r2SCAN meta-GGA run on Rb₂KIrCl₆ in I4/m, No. 87 finished: static εr = 6.3